We ran hybrid DFT (HSE06) on Au on Zr's site in monoclinic ZrO2 [P21/c] (net spin 0 μB at charge -1 and 1 μB at charge -2) and found that its mass-weighted displacement ΔQ between the charge states (-1/-2) is 2.26 amu^½ Å and its largest displacement of an atom between the charge states (-1/-2) is 0.17 Å. When a substitutional N impurity at the O site (N_{O}) in ferroelectric orthorhombic HfO2 (O site, CN = 3 (Hf), d_avg = 2.10 Å, M = 1 μB (q = +4), 0 μB (q = +3)) is calculated with DD-r2SCAN (remark: it has rearranged away from the named sites; one charge is never the lowest (negative U)), the mass-weighted displacement ΔQ between the charge states (+4/+3) is 2.96 amu^½ Å and the largest displacement of an atom between the charge states (+4/+3) is 0.19 Å. We ran DFT (r2SCAN) on Al on Si's site next to N on Si's site in diamond cubic Si [Fd-3m] (net spin 0 μB at charge 0 and 1 μB at charge -1) and found that its mass-weighted displacement ΔQ between the charge states (0/-1) is 4.45 amu^½ Å and its largest displacement of an atom between the charge states (0/-1) is 0.57 Å. We ran DD-r2SCAN on the vacancy–S complex (V_{O}–S_{O}) in ZnO (total magnetic moment 1 μB for q = +1 and 0 μB for q = 0) (remark: one charge is never the lowest (negative U)) and found that its mass-weighted displacement ΔQ between the charge states (+1/0) is 5.33 amu^½ Å and its largest displacement of an atom between the charge states (+1/0) is 0.34 Å. When a substitutional N impurity at the O site (N_{O}) in cubic In2O3 (total magnetic moment 0 μB for q = +1 and 1 μB for q = 0) is calculated with DFT (r2SCAN) (remark: one charge is never the lowest (negative U)), the mass-weighted displacement ΔQ between the charge states (+1/0) is 5.53 amu^½ Å and the largest displacement of an atom between the charge states (+1/0) is 0.76 Å. When Mo on Sn's site in rutile SnO2 [P42/mnm] (net spin 1 μB at charge +1 and 2 μB at charge 0) is calculated with HISS, the mass-weighted displacement ΔQ between the charge states (+1/0) is 1.15 amu^½ Å and the largest displacement of an atom between the charge states (+1/0) is 0.09 Å. When the vacancy–Zn complex (V_{Al}–Zn_{Al}) in AlN (net spin moment: 2 μB for charge -2, 1 μB for charge -3, metastable defect configuration for charge -3) is calculated with hybrid DFT (HSE06) (remark: the pair isn't bound at some charges), the mass-weighted displacement ΔQ between the charge states (-2/-3) is 1.11 amu^½ Å and the largest displacement of an atom between the charge states (-2/-3) is 0.12 Å. When interstitial B in C [Fd-3m] (net spin 0 μB at charge +1 and 1 μB at charge 0, in a metastable form at charge +1) is calculated with DFT (r2SCAN), the mass-weighted displacement ΔQ between the charge states (+1/0) is 0.36 amu^½ Å and the largest displacement of an atom between the charge states (+1/0) is 0.04 Å. We ran HISS on the vacancy–C complex (V_{N}–C_{N}) in β-Si3N4 (on N bonded to 3 Si at 1.74 Å on average and N bonded to 3 Si at 1.74 Å on average, magnetization 1 μB per cell at charge -1 and 0 μB per cell at charge -2, not the lowest-energy form at charge -1) (remark: the pair isn't bound at some charges) and found that its mass-weighted displacement ΔQ between the charge states (-1/-2) is 2.05 amu^½ Å and its largest displacement of an atom between the charge states (-1/-2) is 0.26 Å. We ran hybrid DFT (HSE06) on a substitutional Mg impurity at the Ti site (Mg_{Ti}) in rutile (TiO2) (total magnetic moment 1 μB for q = -1 and 0 μB for q = -2) (remark: one charge is never the lowest (negative U); depends on the cell's size) and found that its mass-weighted displacement ΔQ between the charge states (-1/-2) is 3.63 amu^½ Å and its largest displacement of an atom between the charge states (-1/-2) is 0.27 Å. When Sn on Ga's site next to a vacancy of In in InGaZnO4 [P2/m] (with its cations ordered, on the In site with 6 O neighbours at a mean 2.19 Å, net spin 2 μB at charge +2 and 1 μB at charge +1) is calculated with HISS (remark: the same atoms are lower as another defect), the mass-weighted displacement ΔQ between the charge states (+2/+1) is 3.15 amu^½ Å and the largest displacement of an atom between the charge states (+2/+1) is 0.21 Å. We ran hybrid DFT (HSE06) on interstitial Cu near the interface of SiO2 on Si3N4 (0.5 Å into the amorphous SiO2 from interface 2, bonded to 2 N + 2 O at charge +2, bonded to 1 N + 1 O + 2 Si at charge -1) (remark: one site in one model; not converged with the cell's size; its depth differs with its charge; this method missed its lab check; includes rebonding) and found that its mass-weighted displacement ΔQ between the charge states (+1/-1) is 40.3 amu^½ Å. We ran hybrid DFT (HSE06) on the Hf–F complex (Hf_{Si}–F_{O}) in α-quartz SiO2 [P3221, no. 154] (net spin moment: 0 μB for charge +1, 1 μB for charge 0, metastable defect configuration for charge 0) (remark: it has rearranged away from the named sites; one charge is never the lowest (negative U)) and found that its mass-weighted displacement ΔQ between the charge states (+1/0) is 10.56 amu^½ Å and its largest displacement of an atom between the charge states (+1/0) is 0.69 Å. We ran hybrid DFT (HSE06) on an Al vacancy near the interface of Si3N4 on the polar faces of Al0.25Ga0.75N (5.8 Å into the Al0.25Ga0.75N from interface 1, the metal face, (0001), of Al0.25Ga0.75N against Si3N4, at a site bonded to 4 N) (remark: one site in one model; the defect moves or rebonds away from this site; this method missed its lab check; includes rebonding) and found that its mass-weighted displacement ΔQ between the charge states (+3/0) is 11.0 amu^½ Å. When a vacancy on the C sublattice (V_{C}) in 3C-SiC [F-43m, no. 216] (total magnetic moment 0 μB for q = +2 and 1 μB for q = +1) is calculated with DD-r2SCAN, the mass-weighted displacement ΔQ between the charge states (+2/+1) is 1.62 amu^½ Å and the largest displacement of an atom between the charge states (+2/+1) is 0.13 Å. We ran hybrid DFT (HSE06) on a substitutional Ir impurity at the Ga site (Ir_{Ga}) in monoclinic Ga2O3 (Ga site, CN = 6 (O), d_avg = 2.00 Å, M = 2 μB (q = +2), 1 μB (q = +1)) and found that its mass-weighted displacement ΔQ between the charge states (+2/+1) is 1.38 amu^½ Å and its largest displacement of an atom between the charge states (+2/+1) is 0.08 Å. When a vacancy on the Be sublattice (V_{Be}) in α-BeO (total magnetic moment 1 μB for q = -1 and 0 μB for q = -2) is calculated with hybrid DFT (HSE06), the mass-weighted displacement ΔQ between the charge states (-1/-2) is 0.86 amu^½ Å and the largest displacement of an atom between the charge states (-1/-2) is 0.12 Å. When a substitutional Re impurity at the Al site (Re_{Al}) in α-Al2O3 (total magnetic moment 1 μB for q = -1 and 0 μB for q = -2) is calculated with DFT (r2SCAN), the mass-weighted displacement ΔQ between the charge states (-1/-2) is 1.57 amu^½ Å and the largest displacement of an atom between the charge states (-1/-2) is 0.12 Å. When O_i point defect near the interface of a-Al2O3 on a-SiO2 (on the a-Al2O3 side, 2.0 Å from interface 1, bonds to Al: 3 at charge +2, 4 at charge -2) is calculated with hybrid DFT (HSE06) (remark: one site in one model; includes a wider rearrangement of the stack; the defect moves or rebonds away from this site; not converged with the cell's size; an unsure charge correction; this method missed its lab check; includes rebonding), the mass-weighted displacement ΔQ between the charge states (+1/-2) is 32.2 amu^½ Å. When a substitutional N impurity at the O site (N_{O}) in ZrSiO4 [I41/amd, no. 141] (net spin moment: 2 μB for charge +3, 1 μB for charge +2, metastable defect configuration for charge +2) is calculated with hybrid DFT (HSE06) (remark: one charge is never the lowest (negative U); the same atoms are lower as another defect), the mass-weighted displacement ΔQ between the charge states (+3/+2) is 3.36 amu^½ Å and the largest displacement of an atom between the charge states (+3/+2) is 0.52 Å. When Sc on Hf's site next to interstitial H in HfZrO4 [Pc] (net spin 1 μB at charge -1 and 0 μB at charge -2) is calculated with DFT (r2SCAN) (remark: one charge is never the lowest (negative U)), the mass-weighted displacement ΔQ between the charge states (-1/-2) is 5.56 amu^½ Å and the largest displacement of an atom between the charge states (-1/-2) is 0.68 Å. When a substitutional Os impurity at the Ga site (Os_{Ga}) in GaP (total magnetic moment 1 μB for q = 0 and 2 μB for q = -1) is calculated with DD-r2SCAN (remark: the spin is unsure), the mass-weighted displacement ΔQ between the charge states (0/-1) is 2.05 amu^½ Å and the largest displacement of an atom between the charge states (0/-1) is 0.09 Å. We ran DFT (r2SCAN) on a germanium divacancy (V_{Ge}–V_{Ge}) in zincblende SiGe (ordered alloy, total magnetic moment 0 μB for q = 0 and 1 μB for q = -1) (remark: the same atoms are lower as another defect; the spin is unsure; may be a broken-symmetry spin state) and found that its mass-weighted displacement ΔQ between the charge states (0/-1) is 2.11 amu^½ Å and its largest displacement of an atom between the charge states (0/-1) is 0.25 Å. When Be on Ga's site next to a vacancy of Ga in wurtzite GaN [P63mc] (net spin 1 μB at charge +1 and 0 μB at charge 0, in a metastable form at charge 0) is calculated with DD-r2SCAN (remark: the same atoms are lower as another defect), the mass-weighted displacement ΔQ between the charge states (+1/0) is 1.62 amu^½ Å and the largest displacement of an atom between the charge states (+1/0) is 0.12 Å. When a vacancy on the Ga sublattice (V_{Ga}) in GaSb (total magnetic moment 2 μB for q = -1 and 1 μB for q = -2) is calculated with HISS (remark: the spin is unsure), the mass-weighted displacement ΔQ between the charge states (-1/-2) is 3.29 amu^½ Å and the largest displacement of an atom between the charge states (-1/-2) is 0.11 Å.